First-principles data

## rhombohedral Ni$_{6}$Au$_{2}$NS (R$\bar{3}$m, #166)
r2SCAN results
cell volume per atom: 12 Å³/atom